First-principles data

Q: What does r2SCAN meta-GGA give for the (210) surface plane of Ti2VW (F-43m)?
A: The E_surf is 2.3 J m-2.

Task: estimate the HSE06+D3 result for AgAuGa2Te4 (I-4).
Answer: enthalpy of formation -0.3 eV atom⁻¹

Q: What does r2SCAN with the gap of HSE06, with independent particles give for Sr6Ca2MgTe9 (P-3m1)?
A: The 248 nm k value of the film is 1.55 and the 248 nm refractive index (RI) of the film is 2.73.

Task: estimate the Boltzmann equation in PET-OMat, on a structure that the potential relaxed and DFT didn't result for Li3YZr3Ni4In3Bi (R3m) (temperature: 300).
Answer: isotropic average of the lattice thermal conductivity κl at room temperature from MLP-based BTE calculations 4.06 W m-1 K-1, phonon thermal conductivity in the direction of highest conductivity at room temperature from Boltzmann transport calculations with an ML potential 4.13 W m-1 K-1, lowest directional lattice thermal conductivity at room temperature from the Boltzmann transport equation with a machine-learning interatomic potential 4.03 W m-1 K-1, ratio of maximum to minimum directional lattice thermal conductivity at room temperature from the Boltzmann transport equation with a machine learning interatomic potential 1.02, Tr(κL)/3 of the isotope-pure crystal at room temperature from the phonon Boltzmann equation with an ML interatomic potential 4.17 W m-1 K-1 and MLIP-predicted mean relative line width of the phonon modes at room temperature from the Peierls-Boltzmann equation 0.75 %

Task: estimate the r2SCAN+rVV10 result for Se8S (P2/c).
Answer: density ρ 4.42 g/cm^3, E_compound − E_competing phases 32 meV/atom and energy of cohesion 2.71 eV atom⁻¹

Q: What does HSE06 hybrid DFT give for CdRh2S4 (Fd-3m) (temperature: 300, grain: 50)?
A: The largest principal value of the lattice thermal conductivity tensor at room temperature (HSE06, phonon BTE) is 21.20 W m-1 K-1, the isotopically pure mean κL at room temperature (HSE06, BTE) is 21.78 W m-1 K-1, the 4-phonon scattering normalised by total scattering for heat-transporting modes at room temperature (phonon Boltzmann equation, HSE06 hybrid DFT) is 6.0 %, the cutoff MFP giving half of the total lattice thermal conductivity at room temperature by the BTE with the HSE06 hybrid functional is 175.0 nm, the κ_lat (a axis, 300 K, HSE06 BTE) is 21.20 W m-1 K-1 and the bb component of the lattice thermal conductivity tensor at room temperature (BTE with HSE06 force constants) is 21.20 W m-1 K-1.

Q: What does linear response in r2SCAN give for Sc4ZrP5 (P63/mmc) (spin-orbit: if heavy)?
A: The electron-phonon coupling constant is 0.77.

Task: estimate the perturbation theory (r2SCAN) result for Bi2GeTe4 (R-3m) (temperature: 600, bands: hse06, carriers: holes, doping: 19).
Answer: electronic dielectric constant supplied to AMSET 29.4